{"compound": "polar orthorhombic (Pca21) Hf0.5Zr0.5O2 with Sr on 6.25% of the cation sites and Nb on 12.5% of the cation sites", "system": "stress-free, one quasi-random Hf13Zr13Nb4Sr2O64 cell", "method": "r2SCAN+rVV10", "average Z*_Born(Nb) [e]": 6.19, "average Z*_Born(Hf) [e]": 5.32, "average Z*_Born(Zr) [e]": 5.37, "average Z*_Born(Sr) [e]": 2.65, "average Z*_Born(O) [e]": -2.64}